Q: What does isotropic Eliashberg theory in PBEsol give for Ni3Sb (Pmmn)?
A: The Tc (isotropic Migdal–Eliashberg) is 0.0 K.

Q: What does isotropic Eliashberg theory in PBEsol give for Ti2ScN3 (P-3m1)?
A: The Tc (isotropic Migdal–Eliashberg) is 3.2 K.

Task: estimate the isotropic Eliashberg theory in PBEsol result for LaNi2P2 (I4/mmm).
Answer: Tc (isotropic Migdal–Eliashberg) 0.0 K

Task: estimate the isotropic Eliashberg theory in PBEsol result for Nb5Ge4 (Pnma).
Answer: Tc (isotropic Migdal–Eliashberg) 5.1 K

Q: What does isotropic Eliashberg theory in PBEsol give for Ni3Nb (Pmmn)?
A: The Tc (isotropic Migdal–Eliashberg) is 0.0 K.